rev-vdW-DF2 gives triclinic VCl<sub>5</sub> in P-1 (remark: not checked against measurements; has imaginary modes) an enthalpy of formation at 298 K from solid V and Cl<sub>2</sub> gas at 1 bar (harmonic approximation) of -1.154 eV/atom.

optB88-vdW//rev-vdW-DF2 predicts that boron carbide (B<sub>13</sub>C<sub>2</sub>) (remark: not checked against measurements) has an enthalpy of formation at 298 K (harmonic approximation) of -0.104 eV/atom.

optB88-vdW//rev-vdW-DF2 predicts that wurtzite AlN in P63mc (remark: not checked against measurements) has an enthalpy of formation at 298 K from solid Al and N<sub>2</sub> gas at 1 bar (harmonic approximation) of -1.646 eV/atom.

rev-vdW-DF2 gives PdAl in P213 (remark: counts from a falsely ferromagnetic state of an element) an enthalpy of formation at 298 K (harmonic approximation) of -0.905 eV/atom.

RPBE//rev-vdW-DF2 gives orthorhombic Ta<sub>3</sub>B<sub>4</sub> in Immm (remark: not checked against measurements) an enthalpy of formation at 298 K (harmonic approximation) of -0.773 eV/atom.

RPBE//rev-vdW-DF2 predicts that orthorhombic RhSi has an enthalpy of formation at 298 K (harmonic approximation) of -0.794 eV/atom.

rev-vdW-DF2 predicts that hexagonal ZrP (remark: not checked against measurements) has a heat of formation at 298 K from solid zirconium and black phosphorus, with harmonic phonons of -1.458 eV/atom.

r2SCAN+rVV10//rev-vdW-DF2 gives orthorhombic PdSi (remark: counts from a falsely ferromagnetic state of an element) an enthalpy of formation at 298 K (harmonic approximation) of -0.519 eV/atom.

r2SCAN+rVV10//rev-vdW-DF2 gives tetragonal NbP in I4<sub>1</sub>md (remark: not checked against measurements) a heat of formation at 298 K from solid niobium and black phosphorus, with harmonic phonons of -1.124 eV/atom.

RPBE//rev-vdW-DF2 predicts that skutterudite IrP<sub>3</sub> (remark: not checked against measurements) has a heat of formation at 298 K from solid iridium and black phosphorus, with harmonic phonons of -0.663 eV/atom.

rev-vdW-DF2 gives tetragonal Nb<sub>5</sub>Si<sub>3</sub> in I4/mcm an enthalpy of formation at 298 K (harmonic approximation) of -0.653 eV/atom.

r2SCAN+rVV10//rev-vdW-DF2 predicts that MnP-type IrSi (remark: has imaginary modes) has an enthalpy of formation at 298 K (harmonic approximation) of -0.722 eV/atom.

rev-vdW-DF2 gives CrB-type NbB in Cmcm (remark: not checked against measurements) an enthalpy of formation at 298 K (harmonic approximation) of -0.805 eV/atom.

optB88-vdW//rev-vdW-DF2 gives hexagonal WAl<sub>5</sub> in P6<sub>3</sub>22 an enthalpy of formation at 298 K (harmonic approximation) of -0.156 eV/atom.

r2SCAN+rVV10//rev-vdW-DF2 predicts that hexagonal HfB<sub>2</sub> (remark: not checked against measurements) has an enthalpy of formation at 298 K (harmonic approximation) of -1.103 eV/atom.

rev-vdW-DF2 predicts that cubic PdP<sub>3</sub> in Im-3 (remark: not checked against measurements; counts from a falsely ferromagnetic state of an element) has a heat of formation at 298 K from solid palladium and black phosphorus, with harmonic phonons of -0.277 eV/atom.

r2SCAN+rVV10//rev-vdW-DF2 gives monoclinic TiCl<sub>4</sub> in P2<sub>1</sub>/c (remark: not checked against measurements; has imaginary modes) an enthalpy of formation at 298 K from solid Ti and Cl<sub>2</sub> gas at 1 bar (harmonic approximation) of -1.870 eV/atom.

optB88-vdW//rev-vdW-DF2 gives hexagonal RuBr<sub>3</sub> in P6<sub>3</sub>/mcm (remark: not checked against measurements; has imaginary modes; open d shells are described poorly without a U) an enthalpy of formation at 298 K from solid Ru and Br<sub>2</sub> gas at 1 bar (harmonic approximation) of -0.583 eV/atom.

rev-vdW-DF2 gives L12 Al3Sc in Pm-3m an enthalpy of formation at 298 K (harmonic approximation) of -0.477 eV/atom.

optB88-vdW//rev-vdW-DF2 gives orthorhombic Ir<sub>3</sub>Si<sub>4</sub> in Pnma an enthalpy of formation at 298 K (harmonic approximation) of -0.568 eV/atom.

rev-vdW-DF2 predicts that high-temperature V<sub>3</sub>O<sub>5</sub> in C2/c (remark: not checked against measurements; open d shells are described poorly without a U) has an enthalpy of formation at 298 K from solid V and O<sub>2</sub> gas at 1 bar (harmonic approximation) of -2.468 eV/atom.

r2SCAN+rVV10//rev-vdW-DF2 gives orthorhombic Zr<sub>3</sub>N<sub>4</sub> (remark: not checked against measurements) an enthalpy of formation at 298 K from solid Zr and N<sub>2</sub> gas at 1 bar (harmonic approximation) of -1.883 eV/atom.

RPBE//rev-vdW-DF2 predicts that monoclinic TaCl<sub>4</sub> in C2/m (remark: not checked against measurements) has an enthalpy of formation at 298 K from solid Ta and Cl<sub>2</sub> gas at 1 bar (harmonic approximation) of -1.212 eV/atom.

r2SCAN+rVV10//rev-vdW-DF2 predicts that orthorhombic Ta<sub>3</sub>I<sub>7</sub> in Cmce (remark: not checked against measurements) has an enthalpy of formation at 298 K from solid Ta and I2 gas at 1 bar (harmonic approximation) of -0.816 eV/atom.